- clean cobalt (0001) surface, ordered monolayer of the carboxylic acid C12H24O3 (R-COOH → RCOO* + ½ H2, R = 11-hydroxyundecyl), 3.81 molecules per nm², 1 per cell: optB88-vdW on rev-vdW-DF2 geometries (remark: not checked against measurements; uncertain by about 0.2 μB) change in spin moment of the ferromagnetic slab upon adsorption -0.1 μB per molecule